Simulation summary

Q: What does DFT (PBE) give for rhombohedral InGaSe₃ (R3̄c) (on the lattice of InAlSe3)?
A: The average nearest-neighbor distance is 2.578 Å and the Ga-site bond length averaged over the 6 nearest neighbours is 2.588 Å.

Task: estimate the r2SCAN meta-GGA result for rhombohedral K₆NbPSe₈ (R3) (on the lattice of K6NbSbSe8).
Answer: average nearest-neighbor distance 2.687 Å and P-site bond length averaged over the 4 nearest neighbours 2.229 Å

Task: estimate the DFT-LDA result for a 2D form of ReSSe.
Answer: average nearest-neighbor distance 2.415 Å, thickness d from the bottommost to the topmost atom 3.423 Å, unit-cell edge length a 3.042 Å and Re-site bond length averaged over the 6 nearest neighbours 2.455 Å

Q: What does DFT (PBE) give for tetragonal TiMoRu₂ (P4/mmm) (+3% uniaxial strain along [001], other dimensions held)?
A: The average nearest-neighbor distance is 2.677 Å, the shortest Mo nearest-neighbour distance is 2.781 Å and the distance from Mo to its farthest first-shell neighbor is 3.392 Å.

Task: estimate the DFT (PBEsol) result for a 2D form of TiVSe₂Te₂ (+1% biaxial strain in its plane).
Answer: average nearest-neighbor distance 2.562 Å, thickness d from the bottommost to the topmost atom 3.286 Å, shortest Ti nearest-neighbour distance 2.492 Å and distance from Ti to its farthest first-shell neighbor 2.772 Å

Task: estimate the DFT (PBEsol) result for hexagonal Ca₂Cd₂AlAs (P6̄) (+1% biaxial strain in the (0001) plane, other dimensions held).
Answer: average nearest-neighbor distance 2.892 Å, shortest Al nearest-neighbour distance 2.751 Å and distance from Al to its farthest first-shell neighbor 3.167 Å

Q: What does DFT (PBEsol) give for a sheet of GaTe?
A: The average nearest-neighbor distance is 2.551 Å, the thickness d from the bottommost to the topmost atom is 4.990 Å, the unit-cell edge length a is 4.051 Å and the Te-site bond length averaged over the 3 nearest neighbours is 2.665 Å.

Q: What does DFT (PBE) give for ε-Fe (+3% uniaxial strain along [11-20], other dimensions held) (remark: doubtful)?
A: The average nearest-neighbor distance is 2.413 Å, the shortest Fe nearest-neighbour distance is 2.413 Å and the distance from Fe to its farthest first-shell neighbor is 2.532 Å.

Task: estimate the DFT (PBE) result for TaMo (Cmmm) (+2.25% biaxial strain in the (100) plane, other dimensions held).
Answer: average nearest-neighbor distance 2.805 Å, shortest Mo nearest-neighbour distance 2.805 Å and distance from Mo to its farthest first-shell neighbor 2.880 Å

Task: estimate the DFT (PBEsol) result for RuNiAl4 (R-3m) (on the lattice of RuNiSi4).
Answer: average nearest-neighbor distance 2.353 Å and Al-site bond length averaged over the 10 nearest neighbours 2.607 Å

Task: estimate the r2SCAN meta-GGA result for Pb2Sn4SSe5 (Cm) (-1.5% uniaxial strain along [001], other dimensions held).
Answer: average nearest-neighbor distance 2.878 Å, shortest S nearest-neighbour distance 2.736 Å and distance from S to its farthest first-shell neighbor 3.132 Å

Q: What does DFT (PBE) give for tetragonal CaMgNb₂P₄ (P4/mmm) (on the lattice of CaMgTi2P4)?
A: The average nearest-neighbor distance is 2.610 Å and the Nb-site bond length averaged over the 6 nearest neighbours is 2.622 Å.

Q: What does DFT (PBEsol) give for cubic IrCo₃ (Pm3̄m) (on the lattice of TiCo3)?
A: The average nearest-neighbor distance is 2.514 Å and the Ir-site bond length averaged over the 12 nearest neighbours is 2.514 Å.

Task: estimate the DFT (PBEsol) result for orthorhombic TiSi (Cmmm) (+1% biaxial strain in the (010) plane, other dimensions held).
Answer: average nearest-neighbor distance 2.650 Å, shortest Si nearest-neighbour distance 2.650 Å and distance from Si to its farthest first-shell neighbor 2.811 Å

Q: What does DFT-LDA give for rhombohedral Li₂TiMoO₆ (R3̄) (on the lattice of Li2ZrMoO6)?
A: The average nearest-neighbor distance is 1.958 Å and the Ti-site bond length averaged over the 6 nearest neighbours is 1.982 Å.

Task: estimate the r2SCAN meta-GGA result for monoclinic SnSi₅C₆ (Cm) (-3.6% biaxial strain in the (001) plane, other dimensions held).
Answer: average nearest-neighbor distance 1.858 Å, shortest Sn nearest-neighbour distance 2.028 Å and distance from Sn to its farthest first-shell neighbor 2.091 Å

Task: estimate the DFT (PBEsol) result for cubic HfSiO₄ (F4̄3m) (-3.6% uniaxial strain along [111], other dimensions held).
Answer: average nearest-neighbor distance 1.655 Å, shortest O nearest-neighbour distance 1.607 Å and distance from O to its farthest first-shell neighbor 1.610 Å

Task: estimate the DFT (PBE) result for NaPt3Al (P6/mmm) (+2% uniaxial strain along [0001], other dimensions held).
Answer: average nearest-neighbor distance 2.642 Å, shortest Pt nearest-neighbour distance 2.516 Å and distance from Pt to its farthest first-shell neighbor 2.516 Å

Q: What does DFT (PBEsol) give for Ni2GaBi (Pmc21) (+2.4% uniaxial strain along [001], other dimensions held)?
A: The average nearest-neighbor distance is 2.460 Å, the shortest Bi nearest-neighbour distance is 2.636 Å and the distance from Bi to its farthest first-shell neighbor is 2.693 Å.

Q: What does DFT (PBEsol) give for hexagonal TiO₂ (P6₂22) (+4.5% shear strain between [1-100] and [11-20])?
A: The average nearest-neighbor distance is 1.807 Å, the shortest O nearest-neighbour distance is 1.803 Å and the distance from O to its farthest first-shell neighbor is 1.814 Å.

Task: estimate the DFT (PBEsol) result for trigonal Hg₃S₂Te (P3m1) (on the lattice of Cd3S2Te).
Answer: average nearest-neighbor distance 2.569 Å and Hg-site bond length averaged over the 4 nearest neighbours 2.627 Å

Task: estimate the DFT (PBEsol) result for LaVMo2 (P2/m) (on the lattice of HfVMo2).
Answer: average nearest-neighbor distance 2.642 Å and La-site bond length averaged over the 14 nearest neighbours 2.948 Å

Q: What does r2SCAN meta-GGA give for rhombohedral V₂N (R3̄m) (on the lattice of Mo2N)?
A: The average nearest-neighbor distance is 2.051 Å and the V-site bond length averaged over the 3 nearest neighbours is 2.051 Å.

Q: What does DFT (PBEsol) give for a 2D form of MoO₃ (+0.75% biaxial strain in its plane)?
A: The average nearest-neighbor distance is 1.762 Å, the thickness d from the bottommost to the topmost atom is 6.225 Å, the shortest O nearest-neighbour distance is 1.672 Å and the distance from O to its farthest first-shell neighbor is 1.940 Å.